DFT results

Within PW6B95-D3(BJ)//ωB97X-D3(BJ), the product complex of the gas-phase silylation Rh(Me-amd)(CO)2 + SiH4 → Rh(SiH3)(CO)2 + HMe-amd (singlet; HMe-amd: N,N'-dimethylacetamidine, Me-amd: N,N'-dimethylacetamidinate) (remark: not checked against measurements) is found to have a 298 K enthalpy referenced to the isolated reactants of -66.6 kJ mol⁻¹.
Within PW6B95-D3(BJ)//ωB97X-D3(BJ), the post-reaction complex for the gas-phase ligand metathesis Al(CH3)2Cl + SiH2I2 → Al(CH3)2I + SiH2ClI (singlet) (remark: not checked against measurements) is found to have a 298 K enthalpy referenced to the isolated reactants of -34.7 kJ mol⁻¹.
Within r2SCAN-D4//ωB97X-D3(BJ), the post-reaction complex for the gas-phase ligand metathesis ZrF4 + SiH2I2 → ZrF3I + SiH2FI (singlet) (remark: not checked against measurements) is found to have a 298 K enthalpy referenced to the isolated reactants of -48.4 kJ mol⁻¹.
Within ωB97M-V//ωB97X-D3(BJ), the post-reaction complex for the gas-phase ligand metathesis MoCl5 + Al(C2H5)3 → Mo(C2H5)Cl4 + Al(C2H5)2Cl (doublet) (remark: not checked against measurements) is found to have a 298 K enthalpy referenced to the isolated reactants of -197.1 kJ mol⁻¹.
Within PBE0-D3(BJ)//ωB97X-D3(BJ), the product complex of the gas-phase ligand exchange TiHBr3 + SiH4 → TiH2Br2 + SiH3Br (singlet) (remark: not checked against measurements) is found to have a 298 K enthalpy referenced to the isolated reactants of 70.6 kJ mol⁻¹.
Within ωB97M-V//ωB97X-D3(BJ), a ligand-exchange intermediate for Co(CH2CHCH2)(CO)3(g) + Al(C2H5)3(g) → Co(C2H5)(CO)3(g) + Al(CH2CHCH2)(C2H5)2(g) (singlet, with both the old and the new bonds) (remark: not checked against measurements) is found to have a 298 K enthalpy referenced to the isolated reactants of 38.6 kJ mol⁻¹.
Within r2SCAN-D4//ωB97X-D3(BJ), the product complex of the gas-phase protolysis Co(Me-amd)2 + HI → Co(Me-amd)I + HMe-amd (quartet; HMe-amd: N,N'-dimethylacetamidine, Me-amd: N,N'-dimethylacetamidinate) (remark: not checked against measurements) is found to have a 298 K enthalpy referenced to the isolated reactants of -174.8 kJ mol⁻¹.
the reactant complex of the gas-phase protolysis Ta(OH)Cl4 + H2O → Ta(OH)2Cl3 + HCl (singlet) was studied in r2SCAN-D4//ωB97X-D3(BJ) (remark: not checked against measurements), where its 298 K enthalpy referenced to the isolated reactants equals -72.6 kJ mol⁻¹.
Within ωB97M-V//ωB97X-D3(BJ), the reactant complex of the gas-phase ligand exchange WH(O)2Cl + BH3 → WH2(O)2 + BH2Cl (singlet) (remark: not checked against measurements) is found to have a 298 K enthalpy referenced to the isolated reactants of -124.7 kJ mol⁻¹.
Within ωB97M-V//ωB97X-D3(BJ), the product complex of the gas-phase ligand exchange Nb(CH3)2F3 + Al(CH3)3 → Nb(CH3)3F2 + Al(CH3)2F (singlet) (remark: not checked against measurements) is found to have a 298 K enthalpy referenced to the isolated reactants of -128.8 kJ mol⁻¹.
an intermediate of the gas-phase reaction CoCp(CO) + Si(OH)3(Si(OH)3) → Co(Si(OH)3)2Cp(CO) (triplet, with both the old and the new bonds; second reactant: a molecular model of an oxygen vacancy, which is an Si-Si bond; surface modeled: silica) was studied in ωB97M-V//ωB97X-D3(BJ) (remark: not checked against measurements), where its 298 K enthalpy referenced to the isolated reactants equals -26.5 kJ mol⁻¹.
Within ωB97M-V//ωB97X-D3(BJ), an intermediate of the gas-phase ligand exchange Ir(hfac)(CO)2 + Si2H6 → IrH(CO)2 + CF3C(O)CHC(CF3)OSiH2SiH3 (singlet, whose only reacting bonds are the old Ir-O and the new Ir-H; hfac: hexafluoroacetylacetonate) (remark: not checked against measurements) is found to have a 298 K enthalpy referenced to the isolated reactants of -54.1 kJ mol⁻¹.
the product complex of the gas-phase protolysis Rh(EtCp)(chd) + N2H4 → Rh(NH2NH)(chd) + EtCpH (singlet; EtCpH: 1-ethylcyclopentadiene, chd: 1,3-cyclohexadiene) was studied in r2SCAN-D4//ωB97X-D3(BJ) (remark: not checked against measurements), where its 298 K enthalpy referenced to the isolated reactants equals 71.5 kJ mol⁻¹.
the association complex formed by GaF3 and GeH4 in the gas phase before they exchange ligands to yield GaHF2 and GeH3F (singlet) was studied in r2SCAN-D4//ωB97X-D3(BJ) (remark: not checked against measurements), where its 298 K enthalpy referenced to the isolated reactants equals -38.5 kJ mol⁻¹.
Within PBE0-D3(BJ)//ωB97X-D3(BJ), the reactant complex of the gas-phase abstraction ScCp2Cl + GeH3 → ScCp2 + GeH3Cl (doublet) (remark: not checked against measurements) is found to have a 298 K enthalpy referenced to the isolated reactants of -41.2 kJ mol⁻¹.
Within PBE0-D3(BJ)//ωB97X-D3(BJ), the product complex of the gas-phase silylation Pt(acac)2 + SiH2Cl2 → Pt(SiHCl2)(acac) + Hacac (singlet; Hacac: acetylacetone (enol), acac: acetylacetonate) (remark: not checked against measurements) is found to have a 298 K enthalpy referenced to the isolated reactants of -58.1 kJ mol⁻¹.